Calculated properties

* monoclinic Li8SrCdB4O12 (P2/m, monoclinic): DFT-PBEsol (remark: doubtful: it includes the strain energy of another functional's geometry) heat of formation -2.3 eV atom⁻¹
* ScTaO4 (P-4m2): DFT (r2SCAN) heat of formation -3.4 eV atom⁻¹
* cubic Ru7Ni (Im-3m, cubic): PET-OMat-S (machine-learned potential) volume per atom 14 Å3/atom
* Cd2As3I (C2/c): DFT-PBEsol electron band mass 0.25 m0
* orthorhombic Cu2CdSnTe2S2 (Fmm2, orthorhombic), +3% biaxial strain in the (001) plane, other dimensions held: DFT-PBEsol energy difference ΔE with respect to the unstrained lattice 16.74 meV per atom, direction-averaged in-plane stress σ_ip (positive for tension) 3.361 GPa
* GeSiO4 (Cmmm): DFT-PBEsol electron band mass 0.33 m0
* hexagonal MnVN2Br2 (P-6m2, hexagonal), +0.75% biaxial strain in the (0001) plane: DFT (r2SCAN) magnetization M 1.0 μB/atom
* ZrTa7C8 (P2/m), at 5 GPa: optB88-vdW theoretical E_g 0.0 eV
* hexagonal Zr5CuSb3 (P63/mcm, hexagonal): DFT-PBE ρ_calc 7.801 g/cc, average nearest-neighbor distance ⟨d_NN⟩ 2.835 Å, a-axis lattice constant 8.633 Å, unit-cell edge length c 5.838 Å, mean bond length between the Cu site and its 8 nearest neighbours 2.763 Å [measured: a = 8.526, c = 5.786 Å (Hf5Sn3Cu type)]
* cubic MnTe (Fm-3m, cubic), spins alternating (111) planes: DFT-PBEsol a-axis lattice constant 5.659 Å, ρ_calc 6.691 g/cc, average nearest-neighbor distance ⟨d_NN⟩ 2.829 Å [measured: MnTe (hexagonal, P63/mmc): density = 6 g/cm³ (298 K)]
* orthorhombic tridymite (SiO2) (C2221, orthorhombic), +4.5% uniaxial strain along [010]: revPBE harmonic mean of the directional hole effective masses 2.283 m0
* bilayer Ruddlesden-Popper Sr3Mo2O7: TPSS (remark: doubtful: it includes the strain energy of another functional's geometry) heat of formation -2.5 eV atom⁻¹